Simulation summary

Within GGA-PBEsol, monoclinic ordered Cs2Mo0.5W0.5O2S2 (C2) is found to have an electron band mass of 2.07 m_0.
Within r²SCAN, cubic MgHfIrAl (F-43m) is found to have an electron band mass of 1.25 m_0.
Within r²SCAN, hexagonal ScAl3O6 (P-6m2) is found to have an electron band mass of 0.67 m_0.
Within GGA-PBEsol, tetragonal MgAg2SiS4 (I-4) is found to have an electron band mass of 0.22 m_0.
Na3AuI2 (I4/mmm) was studied in HSE, where its electron band mass equals 0.59 m_0.
monoclinic In2GeBr2I2 (C2/m) was studied in r²SCAN (remark: doubtful: it relaxed to a cell whose proportions differ from the given one's by over 8%), where its electron band mass equals 0.41 m_0.
Within DFT-LDA, monoclinic BiSbNb2O8 (Cm) is found to have an electron band mass of 0.73 m_0.
cubic RbPbIrH6 (F-43m) was studied in r²SCAN, where its electron band mass equals 0.59 m_0.